B3LYP run on In8RuSi7O28 (space group No. 8) finished: mass per unit volume = 5.03 g/cm³, energy relative to the most stable decomposition products = 39 meV per atom
r2SCAN run on CrMn6Ge6 (space group P6/mmm) finished: mass per unit volume = 7.42 g/cm³, energy relative to the most stable decomposition products = 56 meV per atom, cohesion energy = 3.64 eV per atom, N(E_F) = 0.34 per eV per atom
r2SCAN run on Zn3InGaO6 (space group No. 160) finished: ionisation energy of a hydrogen-like donor = 34.5 meV, orbit radius of a donor electron in the hydrogenic model = 20.4 Å, ε_static (point-charge screening) = 10.2
a fit to the RPA's screening (on r2SCAN's bands) run on SrGe3S4 (space group No. 6) finished: screening parameter = 1.25 Å⁻¹
r2SCAN run on Sc2O2(TeO3) (space group No. 14) finished: K_0 = 88 GPa
r2SCAN run on Li4Ba3Bi4 (space group No. 71) finished: computed band gap = 0.00 eV
derived from r2SCAN+rVV10, and from the RPA on the lowest face (on RPBE's orbitals, with r2SCAN+rVV10's relaxation) run on NaSbSe2 (space group No. 166) finished: K_Ic (Griffith, RPA) = 0.188 MPa √m
r2SCAN run on Nb2SiC(10-12) surface (space group No. 194) finished: WF = 3.65 eV
r2SCAN+rVV10 run on CaH (space group No. 129) finished: equilibrium crystal shape (ECS) elongation = 1, flatness of the Wulff construction = 1.01, area-averaged γ of the equilibrium crystal shape (ECS) = 0.56 J m⁻², formation energy ΔE_f for a 5 nm crystallite = -0.396 eV per atom
r2SCAN run on orthorhombic Sr2Si finished: high-frequency dielectric constant ε_∞ (r2SCAN) = 12.45
PBEsol run on ordered W0.75Mo0.25 (space group No. 225) finished: ΔE_f = 0.00 eV per atom
LDA run on ThRhSn (space group No. 189), neutral V(Th) defect finished: change in net magnetic moment per vacancy = 0.00 μB